{"formula": "Zn diffusion along the Rh(111)/Al-terminated α-Al2O3(0001) coincidence interface", "case": "3:1 supercell match, relative rotation 30°, with the strain (-2.2% and -2.2%) applied to Al2O3", "xc": "PBEsol", "remark": "the same calculation in r2SCAN missed its lab check; an idealized interface; the cell's two interfaces act on each other across the thin layer", "energy of the substitutional Zn above the most stable state of Zn there [eV]": 0.00, "energy of the pair of substitutional Zn and a vacancy on Rh sites above the most stable state of Zn there [eV]": 0.48}
{"formula": "Zn diffusion along the Cu(111)/β-Si3N4(0001) coincidence interface", "case": "9:1 supercell match, relative rotation 0°, with the strain (-0.3% and -0.3%) applied to Si3N4", "xc": "RPBE", "remark": "the same calculation in r2SCAN missed its lab check; an idealized interface", "energy of the substitutional Zn above the most stable state of Zn there [eV]": 0.00, "energy of the pair of substitutional Zn and a vacancy on Cu sites above the most stable state of Zn there [eV]": 0.58, "energy of the Zn interstitial or interstitialcy above the most stable state of Zn there [eV]": 0.30}
{"formula": "Zn diffusion in bulk hcp Ru", "xc": "PBEsol", "remark": "the same calculation in r2SCAN missed its lab check", "energy of the substitutional Zn above the most stable state of Zn there [eV]": 0.00, "energy of the pair of substitutional Zn and a vacancy on Ru sites above the most stable state of Zn there [eV]": 2.76}
{"formula": "diffusion of Zn along the coincidence interface between Cu(111) and N-terminated TiN(111)", "case": "4:3 supercell match, relative rotation 30°, with the strain (-2.4% and -2.4%) applied to TiN", "xc": "r²SCAN", "remark": "this method missed its lab check; an idealized interface", "energy of the substitutional Zn above the most stable state of Zn there [eV]": 0.00, "energy of the pair of substitutional Zn and a vacancy on Cu sites above the most stable state of Zn there [eV]": 0.18}